Within r2SCAN ΔSCF on HSE06 geometries, an Al atom (bonded to 3 O at 1.70 to 1.78 Å and 1 F at 1.76 Å; bonded to the added F; 2.0 Å into the amorphous Al2O3 from the interface) at an O vacancy with added H and F (charge +2; 0.1 Å into the amorphous Al2O3 from the interface) in a stack of amorphous Al2O3 on amorphous InGaZnO4 (remark: atoms' shifts narrowly missed their lab check; one small model of the interface; includes a wider rearrangement of the stack; the frozen core made Al's shifts 12% off in test molecules) is found to have an Al 2p chemical shift from the average binding energy in the bulk-like region of the amorphous Al$_2$O$_3$ in the absence of the defect of 0.81 eV.